At the r2SCAN with HSE06 band edges level, a chromium-on-zinc substitution (Cr_Zn) in BiZn2VO6 in P-1, no. 2 (Wyckoff position 2i (0.28, 0.39, 0.67)) shows a ZPL energy for hole capture by the +1 charge state of 2.12 eV, a reorganisation energy λ for hole capture by a centre of charge +1 of 0.97 eV, a mean energy of the phonons coupled to hole capture by a centre of charge +1 of 73 meV, a lower limit on the Huang–Rhys factor for hole capture by a center of charge +1 of 13.3, a classical activation energy for non-radiative capture of a hole by the defect with charge +1 of 0.34 eV and an E_em (radiative h⁺ capture, initial charge +1) of 1.15 eV.
According to r2SCAN+rVV10 with HSE06 band edges, a vacancy on the gallium sublattice (V_Ga) in GaS in R-3m, no. 166 (remark: further charges may be stable) has a ZPL energy for hole capture by the -3 charge state of 2.02 eV, a reorganisation energy λ for hole capture by a centre of charge -3 of 0.46 eV, a mean energy of the phonons coupled to hole capture by a centre of charge -3 of 15 meV, a lower limit on the Huang–Rhys factor for hole capture by a center of charge -3 of 29.6, a classical activation energy for non-radiative capture of a hole by the defect with charge -3 of 1.34 eV and an E_em (radiative h⁺ capture, initial charge -3) of 1.57 eV.
At the r2SCAN with HSE06 band edges level, a silicon antisite on the indium site (Si_In) in thortveitite-type In2Si2O7 (remark: further charges may be stable) shows a ZPL energy for hole capture by the 0 charge state of 4.13 eV, a reorganisation energy λ for hole capture by a centre of charge 0 of 1.27 eV, a mean energy of the phonons coupled to hole capture by a centre of charge 0 of 63 meV, a lower limit on the Huang–Rhys factor for hole capture by a center of charge 0 of 20.2, a classical activation energy for non-radiative capture of a hole by the defect with charge 0 of 1.61 eV and an E_em (radiative h⁺ capture, initial charge 0) of 2.86 eV.
According to r2SCAN with HSE06 band edges, a chromium-on-tin substitution (Cr_Sn) in rutile SnO2 has a ZPL energy for electron capture by the +1 charge state of 1.68 eV, a relaxation energy E_rel (electron capture, initial charge +1) of 0.69 eV, an avg. phonon energy (e⁻ capture at q = +1) of 79 meV, a Huang–Rhys factor (lower bound) for electron capture in the +1 charge state of 8.7, a classical barrier for nonradiative electron capture in the +1 charge state of 0.36 eV and a peak emission energy E_em for electron capture at charge +1 (if radiative) of 0.99 eV.